Relaxed structures from a DFT study of the reaction O-GaEt2* + O3 → O-GaEt(OOOEt)* (oxidant's insertion; following O-H* + GaEt3 → O-GaEt2* + C2H6; the grafted Ga is bonded to one O and one OH of the surface) on α-cristobalite SiO2(101) with 4.9 single silanols per nm²

They can include metastable forms and reference structures, such as a clean host or a free molecule. Learned potentials proposed many of the starting structures, and made any amorphous part.

A slab (C4GaH25O67Si32), relaxed in r2SCAN+rVV10 with the first 40 atoms held:
129
Lattice="12.8567 0 0 -2.0524 12.6918 0 0 0 25" pbc="T T F"
H 7.08 2.814 6
H 3.353 5.987 6
H -0.375 9.16 6
H 8.755 12.333 6
H 1.73 0.184 6.474
H 10.859 3.357 6.474
H 7.132 6.53 6.474
H 3.405 9.703 6.474
O 5.86 1.102 7.332
O 2.133 4.275 7.332
O 11.262 7.448 7.332
O 7.535 10.621 7.332
Si 6.589 2.542 7.355
Si 2.862 5.715 7.355
Si -0.866 8.888 7.355
Si 8.264 12.061 7.355
Si 2.254 0.295 7.843
O 9.267 0.518 7.774
Si 11.383 3.467 7.843
O 5.539 3.691 7.774
Si 7.656 6.64 7.843
O 1.812 6.864 7.774
Si 3.929 9.813 7.843
O 10.941 10.037 7.774
O 0 2.816 7.898
O 9.129 5.989 7.898
O 5.402 9.162 7.898
O 1.675 12.335 7.898
Si 5.232 0.017 8.345
O 2.383 1.84 8.29
Si 1.505 3.19 8.345
O 11.512 5.013 8.29
Si 10.634 6.363 8.345
O 7.785 8.186 8.29
Si 6.907 9.536 8.345
O 4.058 11.358 8.29
O 7.806 2.577 8.414
O 4.078 5.75 8.414
O 0.351 8.923 8.414
O 9.481 12.096 8.414
Si 10.776 11.239 8.843
Si 9.106 1.718 8.854
O 10.408 2.675 8.863
Si 5.377 4.894 8.856
O 6.682 5.845 8.864
Si 1.647 8.067 8.852
O 2.955 9.016 8.865
O -0.773 12.189 8.865
O 5.271 0.621 9.843
O 1.554 3.834 9.821
O 10.642 6.993 9.833
O 6.962 10.152 9.83
O 10.537 10.665 10.33
O 8.928 1.139 10.351
O 5.173 4.346 10.364
O 1.416 7.521 10.356
O 0.102 2.128 11.182
Si 0.88 3.548 11.25
Si 4.631 0.353 11.297
O 9.215 5.334 11.281
Si 10.001 6.749 11.292
O 5.489 8.511 11.269
Si 6.305 9.912 11.277
O 1.797 11.628 11.276
O 3.61 1.565 11.626
O -0.153 4.737 11.595
O 5.306 11.14 11.581
O 8.999 7.957 11.664
Si 11.08 10.855 11.837
Si 9.408 1.346 11.885
Si 5.653 4.531 11.902
Si 1.926 7.677 11.883
O 3.403 7.057 12.03
O -0.32 10.188 11.979
O 10.889 0.741 12.12
O 7.124 3.906 12.104
O -1.629 12.419 12.232
Si 12.44 1.104 12.331
O 9.513 2.911 12.262
O 5.753 6.084 12.338
O 5.78 0.365 12.438
O 2.024 3.538 12.393
Si 8.665 4.281 12.391
O 11.189 6.745 12.394
Si 4.926 7.47 12.382
O 2.023 9.217 12.373
O 7.451 9.906 12.416
Si 1.189 10.613 12.391
Si -0.365 5.858 12.743
O 8.373 0.558 12.84
Si 3.362 2.7 12.751
O 4.612 3.717 12.84
O 0.914 6.844 12.84
Si 8.799 9.098 12.804
O 10.059 10.111 12.84
Si 5.077 12.214 12.771
O -0.174 1.809 13.788
O 1.26 11.328 13.823
O 8.801 4.917 13.877
O 5.103 8.11 13.864
H 5.03 9.068 13.978
H 0.749 1.827 14.082
O 4.928 11.355 14.134
O 3.019 1.977 14.176
H -0.462 4.185 14.224
O -0.673 5.124 14.167
H 9.691 5.093 14.203
H 3.469 1.137 14.327
O 8.711 8.476 14.294
H 7.982 7.879 14.481
H -0.676 8.609 14.528
H 4.266 11.598 14.809
H -1.373 12.119 14.774
H 1.82 8.493 15.091
H -0.321 7.198 15.512
C -0.322 8.296 15.514
H 10.922 10.606 15.492
Ga 1.252 10.814 15.566
C -1.558 11.604 15.716
C 1.06 8.787 15.822
O 2.884 11.7 15.929
H 10.484 12.142 16.22
H -1.05 8.611 16.262
C -0.348 11.591 16.603
H 1.396 8.615 16.843
H 0.079 12.575 16.816
O 3.263 11.6 17.344
H -0.432 11.002 17.513
O 2.452 10.901 18.009

A slab (C4GaH25O67Si32), relaxed in r2SCAN+rVV10 with the first 40 atoms held:
129
Lattice="12.8567 0 0 -2.0524 12.6918 0 0 0 25" pbc="T T F"
H 7.08 2.814 6
H 3.353 5.987 6
H -0.375 9.16 6
H 8.755 12.333 6
H 1.73 0.184 6.474
H 10.859 3.357 6.474
H 7.132 6.53 6.474
H 3.405 9.703 6.474
O 5.86 1.102 7.332
O 2.133 4.275 7.332
O 11.262 7.448 7.332
O 7.535 10.621 7.332
Si 6.589 2.542 7.355
Si 2.862 5.715 7.355
Si -0.866 8.888 7.355
Si 8.264 12.061 7.355
Si 2.254 0.295 7.843
O 9.267 0.518 7.774
Si 11.383 3.467 7.843
O 5.539 3.691 7.774
Si 7.656 6.64 7.843
O 1.812 6.864 7.774
Si 3.929 9.813 7.843
O 10.941 10.037 7.774
O 0 2.816 7.898
O 9.129 5.989 7.898
O 5.402 9.162 7.898
O 1.675 12.335 7.898
Si 5.232 0.017 8.345
O 2.383 1.84 8.29
Si 1.505 3.19 8.345
O 11.512 5.013 8.29
Si 10.634 6.363 8.345
O 7.785 8.186 8.29
Si 6.907 9.536 8.345
O 4.058 11.358 8.29
O 7.806 2.577 8.414
O 4.078 5.75 8.414
O 0.351 8.923 8.414
O 9.481 12.096 8.414
Si 1.648 8.066 8.85
Si 10.775 11.239 8.842
Si 9.106 1.717 8.854
O 10.407 2.675 8.863
Si 5.378 4.894 8.852
O 6.682 5.847 8.864
O 2.955 9.015 8.865
O -0.773 12.187 8.867
O 5.275 0.656 9.826
O 1.552 3.808 9.836
O 10.654 6.993 9.831
O 6.944 10.162 9.832
O 8.932 1.129 10.35
O 1.427 7.497 10.346
O 10.515 10.66 10.324
O 5.182 4.337 10.355
O 0.139 2.078 11.215
O 1.869 11.583 11.181
Si 4.647 0.336 11.276
Si 0.911 3.499 11.28
O 9.295 5.283 11.278
Si 10.044 6.716 11.297
O 5.566 8.46 11.277
Si 6.344 9.882 11.299
O 3.598 1.505 11.659
O -0.12 4.682 11.657
O 9.016 7.894 11.69
O 5.311 11.058 11.687
Si -1.743 10.807 11.814
Si 9.437 1.305 11.881
Si 5.699 4.493 11.882
Si 1.968 7.648 11.862
O -0.274 10.147 11.86
O 7.177 3.873 12.048
O 3.449 7.03 11.987
O 10.914 0.681 12.091
Si 12.461 1.039 12.344
O 9.555 2.864 12.279
O 5.793 6.038 12.348
O 2.067 9.192 12.336
Si 1.227 10.582 12.289
O -1.6 12.358 12.254
O 5.813 0.369 12.397
O 2.061 3.48 12.42
Si 8.711 4.238 12.378
O 11.246 6.736 12.382
Si 4.968 7.423 12.373
O 7.524 9.895 12.401
O 8.406 0.516 12.841
Si 3.411 2.662 12.777
O 4.678 3.659 12.819
Si -0.32 5.845 12.763
O 0.972 6.817 12.835
Si 8.847 9.057 12.812
O 10.141 10.028 12.839
Si 5.079 12.21 12.801
O 1.273 11.34 13.686
O -0.189 1.716 13.819
O 8.809 4.881 13.864
O 5.126 8.053 13.864
H 4.972 8.996 13.994
H 0.72 1.714 14.145
O 3.123 2.019 14.246
H 9.689 5.071 14.21
O -0.643 5.183 14.217
O 4.837 11.476 14.227
H -0.39 4.261 14.336
O 8.727 8.459 14.31
H -0.379 8.831 14.282
H 7.962 7.908 14.5
H 3.818 1.488 14.66
H 4.124 11.824 14.786
H -1.507 11.993 15.294
C -0.277 8.669 15.357
H 1.891 9.108 15.389
Ga 0.892 11.452 15.432
H -0.222 7.578 15.494
O 2.501 12.426 15.742
H -1.187 9.004 15.855
C 0.956 9.276 15.921
H 1.681 1.45 16.215
C -0.85 12.007 16.17
C 1.244 0.677 16.848
H -1.187 11.226 16.852
H 1.048 9.347 17.002
H 0.227 0.994 17.099
O 2.723 12.593 17.186
H 1.819 0.646 17.773
O 1.963 11.846 17.865

A slab (C4GaH25O67Si32), relaxed in r2SCAN+rVV10 with the first 40 atoms held:
129
Lattice="12.8567 0 0 -2.0524 12.6918 0 0 0 25" pbc="T T F"
H 7.08 2.814 6
H 3.353 5.987 6
H -0.375 9.16 6
H 8.755 12.333 6
H 1.73 0.184 6.474
H 10.859 3.357 6.474
H 7.132 6.53 6.474
H 3.405 9.703 6.474
O 5.86 1.102 7.332
O 2.133 4.275 7.332
O 11.262 7.448 7.332
O 7.535 10.621 7.332
Si 6.589 2.542 7.355
Si 2.862 5.715 7.355
Si -0.866 8.888 7.355
Si 8.264 12.061 7.355
Si 2.254 0.295 7.843
O 9.267 0.518 7.774
Si 11.383 3.467 7.843
O 5.539 3.691 7.774
Si 7.656 6.64 7.843
O 1.812 6.864 7.774
Si 3.929 9.813 7.843
O 10.941 10.037 7.774
O 0 2.816 7.898
O 9.129 5.989 7.898
O 5.402 9.162 7.898
O 1.675 12.335 7.898
Si 5.232 0.017 8.345
O 2.383 1.84 8.29
Si 1.505 3.19 8.345
O 11.512 5.013 8.29
Si 10.634 6.363 8.345
O 7.785 8.186 8.29
Si 6.907 9.536 8.345
O 4.058 11.358 8.29
O 7.806 2.577 8.414
O 4.078 5.75 8.414
O 0.351 8.923 8.414
O 9.481 12.096 8.414
Si 10.773 11.237 8.845
Si 9.104 1.719 8.85
O 10.408 2.672 8.864
Si 5.38 4.894 8.851
O 6.682 5.849 8.863
Si 1.65 8.067 8.856
O 2.955 9.018 8.863
O -0.776 12.186 8.868
O 5.247 0.645 9.836
O 1.535 3.791 9.843
O 10.683 7.003 9.823
O 6.957 10.174 9.823
O 8.891 1.15 10.345
O 10.5 10.647 10.322
O 5.206 4.333 10.354
O 1.462 7.512 10.365
O 9.298 5.262 11.208
O 5.519 8.473 11.206
O 1.781 11.636 11.216
Si 4.616 0.362 11.299
O 0.109 2.113 11.291
Si 0.913 3.519 11.305
Si 10.035 6.702 11.262
Si 6.3 9.891 11.26
O 8.975 7.866 11.619
O 5.274 11.079 11.615
O 3.608 1.56 11.699
O -0.105 4.729 11.652
Si 11.053 10.787 11.831
Si 9.412 1.31 11.869
Si 5.708 4.529 11.881
Si 1.946 7.705 11.9
O -0.332 10.139 11.91
O 10.88 0.664 12.026
O 7.188 3.924 12.098
O 3.427 7.101 12.115
O 9.55 2.865 12.296
O 5.811 6.09 12.29
O 2.033 9.255 12.344
Si 1.161 10.625 12.326
O -1.666 12.335 12.275
O 5.794 0.345 12.408
Si 12.415 1.03 12.366
O 2.075 3.529 12.425
Si 8.738 4.257 12.357
O 11.194 6.734 12.391
Si 4.973 7.466 12.358
O 7.461 9.883 12.388
O 8.378 0.53 12.832
Si 3.428 2.719 12.823
O 4.678 3.742 12.833
Si -0.341 5.876 12.765
Si 8.768 9.004 12.751
O 10.054 9.984 12.825
Si 5.074 12.2 12.769
O 0.922 6.881 12.85
O 1.18 11.388 13.724
O 8.953 4.982 13.808
O 5.17 8.196 13.81
O -0.25 1.665 13.852
H 9.853 4.931 14.158
O -0.693 5.191 14.205
H 6.073 8.177 14.158
O 8.445 8.289 14.181
H 4.892 10.501 14.183
O 4.903 11.466 14.211
O 3.335 2.139 14.327
H 8.702 7.362 14.259
H -0.273 4.345 14.395
H -0.553 8.814 14.431
H 0.248 1.104 14.467
H 2.652 1.487 14.543
O 1.599 0.118 15.421
C -0.745 8.888 15.504
Ga 0.739 11.317 15.46
H 3.079 12.123 15.483
H 11.172 9.426 15.635
H -0.893 7.866 15.87
H 1.342 8.99 16.128
C 0.411 9.546 16.252
C 2.52 12.226 16.414
H 4.147 0.52 16.586
O 1.279 0.568 16.799
H 0.214 9.672 17.316
H 3.256 10.429 17.336
C 2.993 11.456 17.589
O -0.326 12.477 17.676
H 3.913 11.929 17.965
H 2.276 11.459 18.41

A slab (C4GaH25O67Si32), relaxed in r2SCAN+rVV10 with the first 40 atoms held:
129
Lattice="12.8567 0 0 -2.0524 12.6918 0 0 0 25" pbc="T T F"
H 7.08 2.814 6
H 3.353 5.987 6
H -0.375 9.16 6
H 8.755 12.333 6
H 1.73 0.184 6.474
H 10.859 3.357 6.474
H 7.132 6.53 6.474
H 3.405 9.703 6.474
O 5.86 1.102 7.332
O 2.133 4.275 7.332
O 11.262 7.448 7.332
O 7.535 10.621 7.332
Si 6.589 2.542 7.355
Si 2.862 5.715 7.355
Si -0.866 8.888 7.355
Si 8.264 12.061 7.355
Si 2.254 0.294 7.843
O 9.266 0.518 7.774
Si 11.383 3.467 7.843
O 5.539 3.691 7.774
Si 7.656 6.64 7.843
O 1.812 6.864 7.774
Si 3.929 9.813 7.843
O 10.942 10.037 7.774
O 0 2.816 7.898
O 9.129 5.989 7.898
O 5.402 9.162 7.898
O 1.675 12.335 7.898
Si 5.232 0.017 8.345
O 2.383 1.84 8.29
Si 1.505 3.19 8.345
O 11.512 5.013 8.29
Si 10.634 6.363 8.345
O 7.785 8.186 8.29
Si 6.907 9.536 8.345
O 4.058 11.358 8.29
O 7.806 2.577 8.414
O 4.078 5.75 8.414
O 0.351 8.923 8.414
O 9.48 12.096 8.414
Si 9.104 1.719 8.857
O 10.408 2.673 8.864
Si 5.376 4.891 8.855
O 6.679 5.846 8.865
Si 1.648 8.067 8.854
O 2.956 9.015 8.865
Si 10.783 11.24 8.853
O -0.775 12.198 8.863
O 5.27 0.689 9.802
O 1.53 3.829 9.825
O 10.665 6.997 9.824
O 6.911 10.138 9.847
O 8.909 1.159 10.363
O 5.173 4.314 10.353
O 1.417 7.528 10.36
O 10.61 10.679 10.358
Si 4.579 0.408 11.221
O 0.034 2.184 11.225
O 9.171 5.352 11.23
O 1.786 11.66 11.166
Si 0.846 3.586 11.259
Si 9.973 6.763 11.256
O 5.468 8.518 11.35
Si 6.274 9.923 11.315
O 3.52 1.588 11.539
O -0.151 4.809 11.593
O 8.976 7.989 11.567
O 5.276 11.154 11.638
Si 9.366 1.371 11.905
Si 5.627 4.509 11.896
Si 1.901 7.715 11.893
Si 11.082 10.899 11.893
O 7.108 3.919 12.139
O 3.358 7.057 12.083
O -0.292 10.317 12.15
O 10.839 0.763 12.156
O 5.738 0.471 12.344
O 9.487 2.94 12.28
O 5.719 6.067 12.299
O 2.043 9.269 12.326
O -1.681 12.47 12.271
Si 12.385 1.148 12.373
O 1.998 3.57 12.398
Si 8.65 4.317 12.372
O 11.123 6.762 12.395
Si 4.887 7.447 12.423
O 7.441 9.918 12.438
Si 1.265 10.694 12.374
Si 3.316 2.685 12.714
Si -0.403 5.916 12.749
O 4.587 3.679 12.826
Si 8.79 9.073 12.767
O 10.032 10.112 12.831
Si 4.988 12.289 12.763
O 8.316 0.594 12.86
O 0.847 6.939 12.852
O -0.242 1.857 13.829
O 8.855 5.028 13.828
O 1.573 11.471 13.753
O 4.936 8.031 13.929
H 3.151 0.924 14.052
O 3.012 1.882 14.105
H 0.666 1.819 14.161
H -0.437 4.254 14.249
H 9.757 5.017 14.175
O -0.723 5.171 14.163
H 8.629 7.334 14.158
O 8.65 8.298 14.179
O 4.623 11.596 14.176
H 5.69 8.523 14.294
H 5.795 10.711 14.935
H 0.781 9.132 15.005
H 3.311 9.056 14.984
Ga 2.948 11.492 14.973
O 6.456 10.025 15.256
H 5.5 1.759 15.38
C 2.747 9.474 15.823
C 1.313 9.112 15.955
H 6.744 0.922 16.317
C 5.697 1.227 16.313
H 1.251 8.08 16.332
C 4.767 0.037 16.504
H 3.711 0.317 16.488
H 3.319 9.585 16.739
H 0.785 9.738 16.677
O 6.166 9.991 16.74
H 5.555 1.943 17.129
O 5.413 10.912 17.122
H 2.919 12.187 17.427

A slab (C4GaH25O67Si32), relaxed in r2SCAN+rVV10 with the first 40 atoms held:
129
Lattice="12.8567 0 0 -2.0524 12.6918 0 0 0 25" pbc="T T F"
H 7.08 2.814 6
H 3.353 5.987 6
H -0.375 9.16 6
H 8.755 12.333 6
H 1.73 0.184 6.474
H 10.859 3.357 6.474
H 7.132 6.53 6.474
H 3.405 9.703 6.474
O 5.86 1.102 7.332
O 2.133 4.275 7.332
O 11.262 7.448 7.332
O 7.535 10.621 7.332
Si 6.589 2.542 7.355
Si 2.862 5.715 7.355
Si -0.866 8.888 7.355
Si 8.264 12.061 7.355
Si 2.254 0.295 7.843
O 9.267 0.518 7.774
Si 11.383 3.467 7.843
O 5.539 3.691 7.774
Si 7.656 6.64 7.843
O 1.812 6.864 7.774
Si 3.929 9.813 7.843
O 10.941 10.037 7.774
O 0 2.816 7.898
O 9.129 5.989 7.898
O 5.402 9.162 7.898
O 1.675 12.335 7.898
Si 5.232 0.017 8.345
O 2.383 1.84 8.29
Si 1.505 3.19 8.345
O 11.512 5.013 8.29
Si 10.634 6.363 8.345
O 7.785 8.186 8.29
Si 6.907 9.536 8.345
O 4.058 11.358 8.29
O 7.806 2.577 8.414
O 4.078 5.75 8.414
O 0.351 8.923 8.414
O 9.481 12.096 8.414
Si 9.106 1.718 8.856
O 10.406 2.676 8.865
Si 5.379 4.894 8.854
O 6.681 5.849 8.863
Si 1.65 8.064 8.852
O 2.953 9.02 8.862
Si 10.78 11.237 8.854
O -0.776 12.195 8.862
O 5.213 0.663 9.827
O 1.512 3.84 9.818
O 10.645 7.004 9.825
O 6.954 10.189 9.814
O 1.468 7.47 10.342
O 10.585 10.652 10.346
O 8.925 1.143 10.36
O 5.2 4.346 10.364
O 5.457 8.529 11.192
Si 6.257 9.936 11.235
Si 4.535 0.45 11.279
O 0.058 2.191 11.254
Si 0.838 3.612 11.261
O 9.199 5.346 11.257
Si 9.974 6.771 11.267
O 1.689 11.736 11.276
O 5.23 11.147 11.539
O 3.573 1.688 11.65
O -0.185 4.824 11.58
O 8.948 7.975 11.597
Si 9.394 1.348 11.9
Si 5.654 4.573 11.904
Si 1.926 7.72 11.876
Si 11.068 10.867 11.881
O -0.33 10.241 12.131
O 10.867 0.765 12.173
O 7.121 3.961 12.18
O 3.402 7.118 12.153
O 2.053 9.287 12.206
O -1.675 12.437 12.232
O 9.468 2.911 12.286
O 5.786 6.143 12.279
O 5.745 0.451 12.37
Si 12.426 1.131 12.39
O 1.996 3.665 12.381
Si 8.676 4.312 12.397
O 11.131 6.807 12.397
Si 4.945 7.515 12.356
O 7.391 9.961 12.386
Si 1.212 10.662 12.415
Si -0.398 5.942 12.735
Si 8.723 9.106 12.738
Si 4.999 12.268 12.673
O 8.339 0.529 12.836
Si 3.313 2.817 12.797
O 0.874 6.937 12.827
O 9.992 10.099 12.825
O 4.593 3.817 12.853
O 5.194 8.272 13.791
O -0.173 1.789 13.855
O 8.931 4.983 13.862
O 1.48 11.265 13.858
H 6.096 8.197 14.137
H 4.979 10.513 14.102
O 4.623 11.418 14.064
H 0.742 1.765 14.176
O 2.938 2.187 14.226
H 9.849 4.966 14.171
O -0.754 5.223 14.154
O 8.352 8.396 14.158
H 6.264 2.319 14.329
H -0.3 4.401 14.369
H 8.777 7.557 14.365
H 3.589 1.604 14.7
H 7.889 2.534 14.996
H 2.891 8.34 15.098
Ga 2.769 11.441 15.125
O 4.684 0.58 15.332
C 6.828 2.478 15.252
H 6.528 4.585 15.355
H 1.368 8.809 15.842
O 6.781 1.278 16.039
C 6.36 3.711 15.986
C 2.441 8.717 16.017
H 5.296 3.652 16.214
C 3.063 10.05 16.442
O 5.438 1.052 16.468
H 4.139 9.951 16.607
H 2.588 7.953 16.785
H 6.915 3.845 16.915
H 2.642 10.399 17.387

A slab (C4GaH25O67Si32), relaxed in r2SCAN+rVV10 with the first 40 atoms held:
129
Lattice="12.8567 0 0 -2.0524 12.6918 0 0 0 25" pbc="T T F"
H 7.08 2.814 6
H 3.353 5.987 6
H -0.375 9.16 6
H 8.755 12.333 6
H 1.73 0.184 6.474
H 10.859 3.357 6.474
H 7.132 6.53 6.474
H 3.405 9.703 6.474
O 5.86 1.102 7.332
O 2.133 4.275 7.332
O 11.262 7.448 7.332
O 7.535 10.621 7.332
Si 6.589 2.542 7.355
Si 2.862 5.715 7.355
Si -0.866 8.888 7.355
Si 8.264 12.061 7.355
Si 2.254 0.295 7.843
O 9.267 0.518 7.774
Si 11.383 3.467 7.843
O 5.539 3.691 7.774
Si 7.656 6.64 7.843
O 1.812 6.864 7.774
Si 3.929 9.813 7.843
O 10.941 10.037 7.774
O 0 2.816 7.898
O 9.129 5.989 7.898
O 5.402 9.162 7.898
O 1.675 12.335 7.898
Si 5.232 0.017 8.345
O 2.383 1.84 8.29
Si 1.505 3.19 8.345
O 11.512 5.013 8.29
Si 10.634 6.363 8.345
O 7.785 8.186 8.29
Si 6.907 9.536 8.345
O 4.058 11.358 8.29
O 7.806 2.577 8.414
O 4.078 5.75 8.414
O 0.351 8.923 8.414
O 9.481 12.096 8.414
Si 9.107 1.719 8.855
O 10.407 2.676 8.866
Si 5.379 4.894 8.856
O 6.682 5.849 8.863
Si 1.65 8.064 8.852
O 2.953 9.02 8.863
Si 10.78 11.237 8.854
O -0.777 12.195 8.863
O 5.213 0.665 9.825
O 1.514 3.834 9.82
O 10.646 7.003 9.825
O 6.958 10.185 9.815
O 1.461 7.475 10.344
O 10.585 10.658 10.35
O 8.924 1.15 10.361
O 5.2 4.351 10.368
O 5.453 8.523 11.188
Si 6.253 9.93 11.231
Si 4.526 0.447 11.272
O 0.044 2.19 11.253
Si 0.834 3.606 11.26
O 9.193 5.342 11.251
Si 9.97 6.767 11.264
O 1.678 11.734 11.258
O 5.224 11.14 11.525
O 3.565 1.685 11.644
O -0.186 4.823 11.574
O 8.943 7.972 11.591
Si 9.381 1.353 11.904
Si 5.644 4.575 11.912
Si 1.913 7.725 11.88
Si 11.057 10.871 11.888
O -0.34 10.253 12.148
O 10.853 0.772 12.189
O 7.112 3.966 12.192
O 3.39 7.125 12.156
O 2.037 9.291 12.216
O -1.694 12.441 12.248
O 9.454 2.915 12.299
O 5.77 6.144 12.292
O 5.732 0.44 12.366
Si 12.413 1.138 12.397
O 1.986 3.652 12.387
Si 8.666 4.32 12.4
O 11.123 6.799 12.398
Si 4.933 7.519 12.357
O 7.383 9.956 12.387
Si 1.205 10.674 12.414
Si -0.404 5.935 12.733
Si 8.716 9.098 12.737
Si 4.986 12.257 12.66
O 8.322 0.525 12.828
Si 3.309 2.809 12.797
O 0.862 6.937 12.829
O 9.981 10.096 12.826
O 4.584 3.811 12.855
O 5.176 8.292 13.786
O 1.49 11.302 13.842
O -0.184 1.808 13.858
O 8.929 5.008 13.858
H 9.854 5.017 14.146
O -0.757 5.202 14.146
H 6.074 8.212 14.141
H 4.951 10.489 14.074
O 4.621 11.405 14.051
H 0.73 1.775 14.181
O 2.937 2.168 14.224
O 8.35 8.376 14.152
H -0.344 4.349 14.323
H 8.725 7.505 14.319
H 3.61 1.626 14.707
H 6.898 2.056 14.777
H 2.783 8.37 15.113
Ga 2.769 11.478 15.121
O 4.782 0.625 15.317
H 9.226 2.751 15.303
H 9.111 0.99 15.382
C 8.782 1.919 15.849
C 7.277 2.043 15.805
H 1.271 8.915 15.826
C 2.335 8.776 16.022
H 6.922 2.935 16.328
C 3.009 10.084 16.445
O 6.772 0.88 16.478
O 5.359 0.989 16.594
H 4.08 9.946 16.61
H 2.432 8.015 16.799
H 9.145 1.942 16.877
H 2.601 10.453 17.389

A slab (C4GaH25O67Si32), relaxed in r2SCAN+rVV10 with the first 40 atoms held:
129
Lattice="12.8567 0 0 -2.0524 12.6918 0 0 0 25" pbc="T T F"
H 7.08 2.814 6
H 3.353 5.987 6
H -0.375 9.16 6
H 8.755 12.333 6
H 1.73 0.184 6.474
H 10.859 3.357 6.474
H 7.132 6.53 6.474
H 3.405 9.703 6.474
O 5.86 1.102 7.332
O 2.133 4.275 7.332
O 11.262 7.448 7.332
O 7.535 10.621 7.332
Si 6.589 2.542 7.355
Si 2.862 5.715 7.355
Si -0.866 8.888 7.355
Si 8.264 12.061 7.355
Si 2.254 0.295 7.843
O 9.267 0.518 7.774
Si 11.383 3.467 7.843
O 5.539 3.691 7.774
Si 7.656 6.64 7.843
O 1.812 6.864 7.774
Si 3.929 9.813 7.843
O 10.941 10.037 7.774
O 0 2.816 7.898
O 9.129 5.989 7.898
O 5.402 9.162 7.898
O 1.675 12.335 7.898
Si 5.232 0.017 8.345
O 2.383 1.84 8.29
Si 1.505 3.19 8.345
O 11.512 5.013 8.29
Si 10.634 6.363 8.345
O 7.785 8.186 8.29
Si 6.907 9.536 8.345
O 4.058 11.358 8.29
O 7.806 2.577 8.414
O 4.078 5.75 8.414
O 0.351 8.923 8.414
O 9.481 12.096 8.414
Si 9.107 1.718 8.855
O 10.406 2.676 8.865
Si 5.379 4.894 8.855
O 6.681 5.849 8.863
Si 1.65 8.064 8.851
O 2.953 9.02 8.863
Si 10.781 11.237 8.854
O -0.776 12.195 8.862
O 5.21 0.66 9.828
O 1.513 3.843 9.815
O 10.645 7.005 9.824
O 6.953 10.185 9.816
O 1.462 7.469 10.34
O 10.59 10.653 10.348
O 8.928 1.144 10.36
O 5.201 4.347 10.366
O 5.448 8.537 11.202
Si 6.255 9.94 11.238
Si 4.535 0.455 11.282
O 0.058 2.196 11.251
Si 0.836 3.618 11.257
O 9.189 5.356 11.256
Si 9.971 6.777 11.266
O 1.689 11.741 11.293
O 5.235 11.158 11.537
O 3.573 1.694 11.649
O -0.189 4.829 11.573
O 8.95 7.986 11.593
Si 9.397 1.357 11.899
Si 5.652 4.578 11.906
Si 1.922 7.718 11.873
Si 11.068 10.873 11.884
O 3.396 7.112 12.146
O -0.331 10.247 12.145
O 10.869 0.774 12.178
O 7.118 3.965 12.186
O 2.05 9.285 12.202
O -1.675 12.444 12.23
O 9.47 2.922 12.278
O 5.783 6.148 12.279
O 5.747 0.459 12.371
Si 12.428 1.139 12.391
O 1.995 3.675 12.375
Si 8.673 4.319 12.397
O 11.126 6.807 12.398
Si 4.935 7.516 12.36
O 7.387 9.963 12.391
Si 1.214 10.66 12.426
Si -0.403 5.942 12.733
Si 8.723 9.111 12.74
Si 5.003 12.279 12.671
O 8.341 0.542 12.836
Si 3.309 2.824 12.794
O 0.868 6.938 12.826
O 9.988 10.109 12.826
O 4.59 3.821 12.855
O 5.172 8.267 13.8
O -0.165 1.8 13.853
O 8.932 4.988 13.862
O 1.49 11.246 13.876
O -0.756 5.216 14.148
H 4.989 10.527 14.108
O 4.632 11.431 14.063
H 0.753 1.779 14.168
O 2.924 2.193 14.221
H 9.851 4.97 14.168
H 6.07 8.187 14.154
O 8.358 8.394 14.157
H 6.282 2.323 14.334
H -0.31 4.387 14.354
H 8.786 7.556 14.361
H 3.577 1.613 14.698
H 7.9 2.532 15.023
Ga 2.785 11.462 15.126
O 4.674 0.603 15.321
C 6.834 2.483 15.264
H 6.541 4.594 15.353
C 6.364 3.723 15.986
O 6.766 1.289 16.056
H 3.65 9.314 16.05
H 5.297 3.666 16.202
O 5.414 1.075 16.465
C 3.179 10.181 16.523
H 1.192 9.29 16.668
H 6.909 3.859 16.921
H 3.927 10.637 17.176
C 1.939 9.757 17.313
H 1.462 10.609 17.802
H 2.198 9.037 18.092
